Calculated properties

Q: What does LAK give for BaSrZrTiO6 (space group Pmmm)?
A: The hole mass (harmonic mean over directions) is 1.419 m_e.

Q: What does DFT-LDA give for monoclinic AgBMgO3 (space group C2/c) (on the lattice of NaMgBO3)?
A: The hole mass (harmonic mean over directions) is 1.309 m_e.

Q: What does DFT-LDA give for boehmite (AlHO2) (space group Cmc21) (+0.8% biaxial strain in the (010) plane) (remark: doubtful)?
A: The hole mass (harmonic mean over directions) is 1.092 m_e.

Task: estimate the r2SCAN meta-GGA result for MgSO4 (space group Cmcm).
Answer: hole mass (harmonic mean over directions) 2.124 m_e

Q: What does PBE+D3(BJ) give for rhombohedral AgBrILi (space group R3m)?
A: The hole mass (harmonic mean over directions) is 0.854 m_e.

Task: estimate the DFT-LDA result for trigonal Mg2O3Zn (space group P3m1) (-0.8% biaxial strain in the (0001) plane).
Answer: hole mass (harmonic mean over directions) 1.008 m_e, energy relative to the unstrained cell 0.999 meV/atom and mean in-plane stress, positive in tension -1.578 GPa

Task: estimate the LAK result for monoclinic CdPb5Se6 (space group C2/m).
Answer: hole mass (harmonic mean over directions) 0.380 m_e

Q: What does mBJ give for orthorhombic HfO6Sr2Ti (space group Amm2) (+1.5% shear strain between [001] and [100]) (remark: doubtful)?
A: The hole mass (harmonic mean over directions) is 1.603 m_e.

Q: What does rev-vdW-DF2 give for hexagonal MoTe4W (space group P-6m2) (remark: doubtful)?
A: The hole mass (harmonic mean over directions) is 1.285 m_e.

Q: What does GLLB-SC give for CdZn3S2Se2 (space group P3m1) (-3.6% biaxial strain in the (0001) plane, other dimensions held)?
A: The hole mass (harmonic mean over directions) is 0.431 m_e.

Task: estimate the GGA-PBE result for tetragonal AsBa2BiCd2F2 (space group P4mm) (+0.5% biaxial strain in the (001) plane).
Answer: hole mass (harmonic mean over directions) 0.250 m_e, energy relative to the unstrained cell 0.287 meV/atom and mean in-plane stress, positive in tension 0.349 GPa

Q: What does GGA-PBEsol give for monoclinic LiNbO3 (space group C2/m) (-1.6% uniaxial strain along [010]) (remark: doubtful)?
A: The hole mass (harmonic mean over directions) is 1.464 m_e.

Task: estimate the GLLB-SC result for SrO (space group Fm-3m) (on the lattice of BaO).
Answer: hole mass (harmonic mean over directions) 1.371 m_e

Q: What does GGA-PBEsol give for hexagonal WO3 (space group P6/mmm) (remark: doubtful)?
A: The hole mass (harmonic mean over directions) is 1.859 m_e.

Q: What does r2SCAN meta-GGA give for rhombohedral Ga3InMg2O8 (space group R-3m) (-0.8% biaxial strain in the (0001) plane) (remark: doubtful)?
A: The hole mass (harmonic mean over directions) is 1.531 m_e.

Task: estimate the GGA-PBE result for tetragonal InN4Sc2Y (space group P4mm) (at 5 GPa).
Answer: hole mass (harmonic mean over directions) 0.392 m_e

Task: estimate the r2SCAN meta-GGA result for tetragonal Al2GaInN4 (space group P-4m2).
Answer: hole mass (harmonic mean over directions) 0.518 m_e

Task: estimate the GLLB-SC result for Zr2Br5Cl3 (space group P1) (-2.4% biaxial strain in the (010) plane) (remark: doubtful).
Answer: hole mass (harmonic mean over directions) 1.585 m_e

Q: What does GGA-PBE give for tetragonal BiCl6LiRb2 (space group P4/mmm)?
A: The hole mass (harmonic mean over directions) is 2.107 m_e, the shear modulus (Hill average) is 9.59 GPa, the Young's modulus (Hill average) is 24.69 GPa, the elastic constant C11 is 60.43 GPa and the elastic constant C12 is 8.47 GPa.

Task: estimate the GLLB-SC result for hexagonal Ga2SSe (space group P-6m2) (+2% uniaxial strain along [1-100]).
Answer: hole mass (harmonic mean over directions) 0.348 m_e

Q: What does PBE+D3 give for trigonal Ga3InSe4 (space group P3m1)?
A: The hole mass (harmonic mean over directions) is 0.178 m_e.

Task: estimate the GGA-PBE result for monoclinic Ag2CO3 (space group C2/c) (remark: doubtful).
Answer: hole mass (harmonic mean over directions) 2.801 m_e

Task: estimate the r2SCAN meta-GGA result for orthorhombic O4ScTa (space group Cmc21) (at 10 GPa).
Answer: hole mass (harmonic mean over directions) 2.171 m_e

Q: What does GGA-PBEsol give for cubic C4Ge3Si (space group P-43m)?
A: The hole mass (harmonic mean over directions) is 0.465 m_e.

Q: What does r2SCAN meta-GGA give for tetragonal Ba3O9Ti2Zr (space group P4/mmm) (+1.5% shear strain between [110] and [001]) (remark: doubtful)?
A: The hole mass (harmonic mean over directions) is 1.320 m_e.

Q: What does optB88-vdW give for MgTiO3 (space group R-3c)?
A: The hole mass (harmonic mean over directions) is 0.661 m_e.

Task: estimate the vdW-DF-C09 result for orthorhombic BrGaS (space group Pmmn) (remark: doubtful).
Answer: hole mass (harmonic mean over directions) 0.665 m_e

Task: estimate the PW91 result for CsCl-type BrRb (space group Pm-3m) (+2.25% uniaxial strain along [110]) (remark: doubtful).
Answer: hole mass (harmonic mean over directions) 1.141 m_e

Q: What does AM05 give for tetragonal Al2LaO6Y (space group I-42m) (-1.5% biaxial strain in the (001) plane) (remark: doubtful)?
A: The hole mass (harmonic mean over directions) is 1.276 m_e.

Q: What does r2SCAN meta-GGA give for hexagonal LiO (space group P63/mmc) (+0.75% biaxial strain in the (0001) plane)?
A: The hole mass (harmonic mean over directions) is 2.941 m_e, the energy relative to the unstrained cell is 0.566 meV/atom and the mean in-plane stress, positive in tension is 1.785 GPa.

Task: estimate the r2SCAN meta-GGA result for monoclinic CdHgS4Zn2 (space group Cm) (-1.2% biaxial strain in the (010) plane).
Answer: hole mass (harmonic mean over directions) 0.404 m_e, energy relative to the unstrained cell 2.265 meV/atom and mean in-plane stress, positive in tension -1.241 GPa

Q: What does MS2 give for tetragonal O3PbTi (space group P4mm)?
A: The hole mass (harmonic mean over directions) is 0.470 m_e.